compound; symmetry; theory; result
Au2Cs3Br7; I4/mmm; r²SCAN+rVV10; "unscreened free-carrier plasma energy ħω_p 2.73 eV; unscreened plasma energy (minimum over polarisation directions) 0.18 eV; energy of the lowest-lying plasmon 1.68 eV; photon-energy span of the clear window above the plasmon 0.76 eV; solar absorptance of an opaque sample 62 %; visible light transmittance of a 10 nm film 88 %"
Ga3In4MgSr2; P-4m2; DFT (r2SCAN); "principal EFG component V_zz at the Sr site 2.06 ×10²¹ V/m²; asymmetry parameter η of the Sr EFG tensor 0.96; abs(C_Q) for Sr 15.2 MHz; frequency of the uppermost Sr NQR line 2.33 MHz; principal EFG component V_zz at the Mg site -1.44 ×10²¹ V/m²; asymmetry parameter η of the Mg EFG tensor 0.00"
ordered Rb0.25K0.75F; Cmmm; DFT (r2SCAN); "electron effective mass m_n* (density of states) 0.53 m₀; 300 K effective density of conduction-band states N_C 9.7e+18 per cm³; energy offset of the second conduction band from the first 1.65 eV; hole mass 5.9 m₀; hole density-of-states effective mass 28 m₀; effective density of states in the valence band at 300 K 3.6e+21 per cm³"
SrMgAu2Sn; I-4m2; DFT (r2SCAN); electronic DOS at the Fermi energy 0.56 per eV per atom
Mg3PtZn; Pmmn; DFT (r2SCAN); electronic DOS at the Fermi energy 0.39 per eV per atom
Rb2Ag2PuS4; C2/m; r²SCAN+rVV10 shifted to the HSE06 gap; "RI at 589 nm (vibration direction 6° from a) 1.99; refractive index along the b axis at 589 nm 2.16; principal refractive index at 589 nm (axis nearly normal to the ab plane) 2.41"
Ga2RuNi; Fm-3m; DFT (r2SCAN); "interband contribution to ε_2 at 0.5 eV 46; interband contribution to ε_2 at 0.75 eV 29; interband contribution to ε_2 at 1 eV 22; interband contribution to ε_2 at 1.25 eV 19; interband contribution to ε_2 at 1.5 eV 17; interband contribution to ε_2 at 2 eV 17"
Sr2UF8; C2/m; r²SCAN+U; "⟨V_Bader⟩(Sr) 15.8 Å^3; ⟨V_Bader⟩(U) 15.8 Å^3; ⟨V_Bader⟩(F) 13.1 Å^3"
WBi14O24; I4/m; DFT (r2SCAN); site-resolved magnetic moment (W) 0.24 μB
Mn3Ta2Zr; P4/mmm; DFT (r2SCAN); "abs(C_Q) for Ta 143 MHz; frequency of the uppermost Ta NQR line 30.6 MHz"
Al4IrY2Ge2; I4/mmm; DFT (r2SCAN); "L* value 71; a* value 1; b* -3; CIELAB chroma C* 3"
La6Mg5Sb; Cmmm; DFT (r2SCAN); "average Bader charge of La 0.79 e; average Bader charge of Mg -0.57 e; average Bader charge of Sb -1.89 e"
VNbO4; I4_1/a; r²SCAN+U; avg. spin mag. moment per V (own + induced) 2 μB
CuRhTi; C2/c; DFT (r2SCAN); E_f -0.50 eV atom⁻¹
FeCsS2; Immm; r²SCAN+rVV10; "minimum Fe–S interatomic distance 2.22 angstrom; minimum Cs–S interatomic distance 3.44 angstrom"
HgCsBr3; P3_121; r²SCAN+rVV10; "rigidity modulus 4.3 GPa; Young's modulus E 11.8 GPa; Poisson's coefficient ν 0.37; theoretical density 5.30 g/cm^3; bulk modulus 15.2 GPa; A_U 2.9"